Al3AsSb2 (space group I-4m2) was studied in DFT (PBEsol), where its electron band mass equals 0.13 mₑ. tritin tetranitride (Sn3N4) (space group P31c) was studied in r2SCAN meta-GGA, where its electron band mass equals 0.12 mₑ. Within DFT-LDA, BaMg2P2 (space group P-3m1) (biaxially strained by +1.5% in the (0001) plane) is found to have an electron band mass of 0.38 mₑ. Within GLLB-SC, Zn3S2Se (space group P3m1) (+2.4% biaxial strain in the (11-20) plane, other dimensions held) is found to have an electron band mass of 0.16 mₑ.